First-principles data

r2SCAN+rVV10 predicts that K4NaCuAs2 (P63/mmc) has a field gradient Vzz (Na) of 0.54 ×10²¹ V/m², a field gradient's asymmetry (Na) of 0.00, a quadrupole coupling size (Na) of 1.36 MHz, a highest NQR line (Na) of 0.678 MHz, a field gradient Vzz (Cu) of -8.16 ×10²¹ V/m² and a field gradient's asymmetry (Cu) of 0.00.